Computed values

Calculations on Rb2ZnMnF6 (rubidium zinc manganese fluoride) in #225 with r²SCAN+U yield an average electron effective mass of 0.49 m0. With r²SCAN, we obtain for SrAsF5 in #57 an average electron effective mass of 1.20 m0. With r²SCAN, we obtain for Cs2Hg(CO3)2 in #12 an average electron effective mass of 0.82 m0. Calculations on C14H15N3 in P-1 with r²SCAN+rVV10 yield an average electron effective mass of 8.20 m0. With r²SCAN, we obtain for RbLiCrO4 (rubidium lithium chromium oxide) in #173 an average electron effective mass of 8.50 m0. Calculations on alpha-Mn2V2O7 in P-1 with r²SCAN+U yield an average electron effective mass of 6.60 m0. Calculations on Bi6TiO8(PO4)2 in #5 with r²SCAN yield an average electron effective mass of 3.30 m0. With r²SCAN+U+rVV10, we obtain for CsNiCoCl6 (cesium nickel cobalt chloride) in #149 an average electron effective mass of 21.00 m0. With r²SCAN, we obtain for strontium hafnate in #148 an average electron effective mass of 0.47 m0. Calculations on Rb2InBr3 (rubidium indium bromide) in #15 with r²SCAN+rVV10 yield an average electron effective mass of 0.93 m0. Calculations on potassium bromide in #221 with r²SCAN+rVV10 yield an average electron effective mass of 0.34 m0. Measurements on KBr (Fm-3m) find an electron mass of 0.7 m_e (polaron mass, low temperature, cyclotron resonance). Calculations on lithium dihydrogen arsenate in #33 with r²SCAN yield an average electron effective mass of 0.60 m0. With r²SCAN+rVV10, we obtain for GaC5NH5I3 in #2 an average electron effective mass of 9.10 m0. With r²SCAN+rVV10, we obtain for C8H9N5O2S in #2 an average electron effective mass of 6.90 m0. With r²SCAN, we obtain for Cu10Mn2Fe3Sn5S20 in #23 an average electron effective mass of 2.70 m0. Calculations on CaPt(PO4)2 in #147 with r²SCAN yield an average electron effective mass of 7.80 m0. With r²SCAN, we obtain for Cs3ZnF5 (cesium zinc fluoride) in #140 an average electron effective mass of 0.53 m0. With r²SCAN, we obtain for Nb2Ru3Si2 (niobium ruthenium silicide) in #160 an average electron effective mass of 0.30 m0. Calculations on CsAgZrS3 (cesium silver zirconium sulfide) in #11 with r²SCAN+rVV10 yield an average electron effective mass of 0.97 m0. With r²SCAN+U, we obtain for FeV3(PO4)6 in #146 an average electron effective mass of 9.00 m0. Calculations on Ca(BF4)F in #15 with r²SCAN yield an average electron effective mass of 0.67 m0. With r²SCAN, we obtain for Rb3PbMg2F9 (rubidium lead magnesium fluoride) in #164 an average electron effective mass of 3.60 m0. With r²SCAN, we obtain for CuSeO4 in C2/c an average electron effective mass of 7.70 m0. With r²SCAN, we obtain for Ga(SO4)(OH) in #15 an average electron effective mass of 0.47 m0. Calculations on K2RhH2F8 in #14 with r²SCAN yield an average electron effective mass of 34.00 m0. With r²SCAN+rVV10, we obtain for C4N2S2BrCl in #62 an average electron effective mass of 5.90 m0. Calculations on cubic double perovskite strontium nickel molybdate with r²SCAN+U yield an average electron effective mass of 2.70 m0. With r²SCAN+rVV10, we obtain for W3MoSe4S4 in P3m1 an average electron effective mass of 0.44 m0. Calculations on Bi2NiTiO6 (bismuth nickel titanium oxide) in #146 with r²SCAN+U yield an average electron effective mass of 1.20 m0. Calculations on CsScSe2 (cesium scandium selenide) in #166 with r²SCAN+rVV10 yield an average electron effective mass of 0.57 m0. Calculations on Ba6Sb2AsN in #14 with r²SCAN+rVV10 yield an average electron effective mass of 0.74 m0. Calculations on C10H14CdN4O4 in P-1 with r²SCAN+rVV10 yield an average electron effective mass of 4.50 m0.